Calculations on monoclinic ordered CsAcSe0.5S1.5 in Pm (uniaxially strained by +0.8% along [100]) with r²SCAN yield a calculated band gap of 2.89 eV.

With MACE-MPA-0 (machine-learned potential), we obtain for tetragonal Al3Co4Ge in P4/mmm (ε_biax = -1% in the (001) plane) a volume of 11.5 Å³ per atom.

Calculations on InY2Ag in P4/mmm with GGA-PBEsol yield a volume of 24.3 Å³ per atom.

Calculations on B2 GaRh in Pm-3m with r²SCAN yield a density of states within about 0.2 eV of the Fermi level of 0.391 states/eV per atom, a mean Fermi velocity of 4.945 10⁵ m/s, a Drude plasma energy (mean over directions) of 5.271 eV and a resistivity times mean free path, ρλ (mean over directions) of 14.38 10⁻¹⁶ Ω m².

Calculations on monoclinic Na2O4SbY in P2/m with r2SCANh yield a calculated band gap of 2.16 eV.

With r²SCAN, we obtain for trigonal B3P2Sb in P3m1 a bulk modulus of 140 GPa.

Calculations on tetragonal ScSnTe in P4/nmm (at 4 GPa) with r²SCAN yield a volume of 23.9 Å³ per atom.

Calculations on monoclinic Lu6N3OS2 in C2/m with DFT-LDA yield a density of states within about 0.4 eV of the Fermi level of 0.253 states/eV per atom.